ScFe$_{3}$ (space group R$\bar{3}$m) by r2SCAN => rigidity modulus 64.8 GPa, modulus of elasticity in tension 165 GPa, Poisson's ratio ν 0.27, crystallographic density D$_{x}$ 6.19 g/cm^3, bulk modulus (K) 121 GPa, universal anisotropy index A^U 0.11